DFT results

With EAM (force field), we obtain for TiPtCu4 (space group F-43m, cubic) (+3% [110]/[001] shear strain) a strain energy of 2.723 meV atom⁻¹ and a shear component of the stress tensor of 2.275 GPa.
Calculations on zinc-blende CdSe (+2% equibiaxial strain in (110), other strain components zero) with DFT (PBEsol) yield a strain energy of 7.058 meV atom⁻¹ and an average in-plane stress (tensile positive) of 2.160 GPa.
Calculations on wurtz-stannite MgCu2SiS4 ((010) in-plane biaxial strain of -2.4%) with SevenNet-l3i5 (machine-learned potential) yield a strain energy of 7.682 meV atom⁻¹ and an average in-plane stress (tensile positive) of -2.684 GPa.
With r2SCAN meta-GGA, we obtain for cubic ZnO2 ((001) in-plane biaxial strain of -3%) a strain energy of 16.25 meV atom⁻¹ and an average in-plane stress (tensile positive) of -9.504 GPa.
Calculations on InGaAl2N4 (space group P-42m, tetragonal) (+2.4% equibiaxial strain in (110), other strain components zero) with PET-OMat-S (machine-learned potential) yield a strain energy of 16.80 meV atom⁻¹ and an average in-plane stress (tensile positive) of 8.777 GPa.
With r2SCAN meta-GGA, we obtain for ZnIn4N4S (space group R3m, rhombohedral) ((0001) in-plane biaxial strain of +2%) a strain energy of 10.09 meV atom⁻¹ and an average in-plane stress (tensile positive) of 4.838 GPa.
With TM, we obtain for BaAg2SnS2Se2 (space group C2, monoclinic) ((001) in-plane biaxial strain of -1%) a strain energy of 0.831 meV atom⁻¹ and an average in-plane stress (tensile positive) of -0.515 GPa.
Calculations on orthorhombic ZnGeN2 (space group Pna21) (+1.5% biaxial strain in the (001) plane) with SOGGA11 yield a strain energy of 5.557 meV atom⁻¹ and an average in-plane stress (tensile positive) of 5.410 GPa.
Calculations on Rb2PdOSe (space group Imm2, orthorhombic) (+5.4% [010]/[001] shear strain) with BLYP yield a strain energy of 0.866 meV atom⁻¹ and a shear component of the stress tensor of 0.192 GPa.
Calculations on chalcopyrite CuInS2 (space group I-42d, tetragonal) ((100) in-plane biaxial strain of -2%) with r2SCAN meta-GGA yield a strain energy of 4.087 meV atom⁻¹ and an average in-plane stress (tensile positive) of -1.560 GPa.
With DFT (PBEsol), we obtain for CdZn4Se4Te (space group R3m, rhombohedral) ((11-20) in-plane biaxial strain of +0.8%) a strain energy of 0.957 meV atom⁻¹ and an average in-plane stress (tensile positive) of 0.808 GPa.
With r2SCAN meta-GGA, we obtain for Ti3TaNb2W3Al3 (space group Imm2, orthorhombic) (+2% equibiaxial strain in (001), other strain components zero) a strain energy of 15.33 meV atom⁻¹ and an average in-plane stress (tensile positive) of 7.202 GPa.
With r2SCAN meta-GGA, we obtain for Mg2CdZnO4 (space group R-3m, rhombohedral) (+3% strain along [0001], no Poisson relaxation) a strain energy of 8.888 meV atom⁻¹ and a uniaxial stress (tension positive) of 9.222 GPa.
Calculations on BSiPN4 (space group R3, rhombohedral) ((10-10) in-plane biaxial strain of +4.5%) with optPBE-vdW yield a strain energy of 63.27 meV atom⁻¹ and an average in-plane stress (tensile positive) of 17.88 GPa.
With r2SCAN meta-GGA, we obtain for rhombohedral LaAlO3 (space group R-3c, rhombohedral) (+1.5% [1-100]/[11-20] shear strain) a strain energy of 0.747 meV atom⁻¹ and a shear component of the stress tensor of 1.657 GPa.
With r2SCAN meta-GGA, we obtain for Sn3Si7 (space group I-4m2, tetragonal) (-3% strain applied along the [110] axis) a strain energy of 6.315 meV atom⁻¹ and a uniaxial stress (tension positive) of -2.679 GPa.